Q: What does LAK on r2SCAN geometries give for an O atom (bonded to 2 In and 2 Zn; 3.80 Å from the defect) at an O vacancy holding one H (charge +1; as H on metal; the missing O was bonded to 2 In and 2 Zn; nearest metals Zn at 1.8 Å, Zn at 2.3 Å, In at 2.5 Å, In at 2.6 Å and Zn at 2.8 Å) in a-InZnO (In:Zn = 1:3) (remark: such values missed their lab check; a learned potential made the glass)?
A: The NQCC C_Q for ¹⁷O is 1.90 MHz.